OH-terminated amorphous HfO2 (6.7 OH nm⁻²), reaction O-H* + ZnEt2 → O-ZnEt* + C2H6 (ZnEt2 = diethylzinc) at a full inhibitor layer of butanethiol (bound by BuSH + OH* → C4H9S* + H2O; 3.3 per nm²), 1.19 nm² supercell, gas pressure 10 Pa by transition-state theory on rev-vdW-DF2//r2SCAN+rVV10 (remark: not checked against measurements; one patch of a glass that a learned potential made; with estimated vibrations) → base-10 logarithm of the per-site net rate in s⁻¹ at 150 °C, assuming no competing reactions 0.0, base-10 logarithm of the per-site net rate in s⁻¹ at 250 °C, assuming no competing reactions -0.3, base-10 logarithm of the per-site net rate in s⁻¹ at 350 °C, assuming no competing reactions -0.4
bare (100) face of TiN, RuO4 adsorbed on a full inhibitor layer of butanal (bound by butanal → C4H7O* + ½ H2; 5.6 per nm²), less one molecule per cell,, cell footprint 1.78 nm² by optB88-vdW//r2SCAN+rVV10 (remark: not checked against measurements) → adsorption energy of the intact molecule, negative when bound -2.41 eV
clean W(110), reaction SiH2(NEt2)2 → SiH(NEt2)2* + H* (SiH2(NEt2)2 = bis(diethylamino)silane) at a full inhibitor layer of butanethiol (bound by BuSH → C4H9S* + ½ H2; 6.1 per nm²), 1.48 nm² supercell, gas pressure 10 Pa by transition-state theory on r2SCAN+rVV10 (remark: not checked against measurements; from a constrained structure, not a true saddle; the final products' energy is unknown; the inhibitors move aside, over an unknown barrier; with estimated vibrations) → base-10 logarithm of the per-site net rate in s⁻¹ at 150 °C, assuming no competing reactions -99.4, base-10 logarithm of the per-site net rate in s⁻¹ at 250 °C, assuming no competing reactions -81.0, base-10 logarithm of the per-site net rate in s⁻¹ at 350 °C, assuming no competing reactions -68.6
bare Ru(10-10), MoCl5 adsorbed on a full inhibitor layer of (dimethylamino)trimethylsilane (bound by SiMe3(NMe2) → SiC5H14N* + ½ H2; 2.2 per nm²), less one molecule per cell,, 0.92 nm² cell by r2SCAN+rVV10 (remark: not checked against measurements; r2SCAN+rVV10's magnetism here may be an artefact; the inhibitors move aside, over an unknown barrier) → adsorption energy of the intact molecule, negative when bound -6.35 eV
clean Cu(111), RuO4 adsorbed on a full inhibitor layer of thiophene (bound by thiophene → C4H3S* + ½ H2; 4.7 per nm²), less one molecule per cell,, cell footprint 1.48 nm² by transition-state theory on rev-vdW-DF2//r2SCAN+rVV10 (remark: not checked against measurements; with estimated vibrations) → kB T² d ln k_des/dT for molecular desorption at 250 °C 2.58 eV, base-10 logarithm of the rate constant for desorption of the intact molecule in s⁻¹ at 150 °C -13.8, base-10 logarithm of the rate constant for desorption of the intact molecule in s⁻¹ at 250 °C -7.9, base-10 logarithm of the rate constant for desorption of the intact molecule in s⁻¹ at 350 °C -3.9
methylated amorphous SiO2 with 2.8 Si-CH3/nm² and 1.4 OH/nm² (model of SiOCH), bis(1-dimethylamino-2-propoxo)copper adsorbed, 1.45 nm² supercell, gas pressure 10 Pa by transition-state theory on optB88-vdW//r2SCAN+rVV10 (remark: not checked against measurements; one patch of a glass that a learned potential made; the slab may have a lower form) → log10 of the equilibrium fractional coverage by the intact molecule at 250 °C, ignoring reactions -0.2
amorphous Si3N4 surface with 4.3 NH2 nm⁻² and 4.3 NH nm⁻², reaction N-H* + Ru(EtCp)2 → N-Ru(EtCp)* + EtCpH (Ru(EtCp)2 = bis(ethylcyclopentadienyl)ruthenium) at a full inhibitor layer of octylphosphonic acid (bound by OctPO3H2 + NH2* → PC8H18O3* + NH3; 4.3 per nm²), cell footprint 1.16 nm² by r2SCAN+rVV10 (remark: not checked against measurements; from a constrained structure, not a true saddle; its edge-sharing tetrahedra may be unusually reactive; one patch of a glass that a learned potential made; other bonds change too; the slab has a lower form) → ΔETS (vs. separated reactants) 7.47 eV, activation barrier relative to the adsorbed state 8.09 eV, increase in TS energy caused by the inhibitor, relative to the uninhibited surface, each at its best site 5.86 eV
OH-terminated amorphous Ta2O5 (4.7 OH nm⁻²), reaction [C4H10O3P]* + Ru(tmm)(CO)3 → [C4H10O3P]Ru(tmm)(CO)2* + CO (Ru(tmm)(CO)3 = tricarbonyl(trimethylenemethane)ruthenium) at a full inhibitor layer of butylphosphonic acid (bound by BuPO3H2 + OH* → PC4H10O3* + H2O; 4.7 per nm²), cell footprint 1.27 nm² by HSE06-D3(BJ)//r2SCAN+rVV10 (remark: not checked against measurements; a higher saddle may lie on the way; from a constrained structure, not a true saddle; one patch of a glass that a learned potential made; the slab has a lower form) → ΔETS (vs. separated reactants) 2.43 eV, activation barrier relative to the adsorbed state 2.94 eV
(110) face of silicon in which every outermost atom carries one hydrogen atom, reaction Si-H* + RuO4 → Si-(RuO4·H)*, cell footprint 1.25 nm² by r2SCAN+rVV10 (remark: this method missed its lab check on barriers; a lower path may exist; a lower, reacted state exists; an electron probably moves on adsorption) → activation barrier relative to the adsorbed state 0.17 eV
OH-terminated amorphous Al2O3 (7.2 OH nm⁻²), bis(acetylacetonato)dioxomolybdenum adsorbed, cell footprint 2.22 nm² by r2SCAN+rVV10 (remark: not checked against measurements; includes a surface proton's move; one patch of a glass that a learned potential made; the slab has a lower form) → adsorption energy of the intact molecule, negative when bound -2.11 eV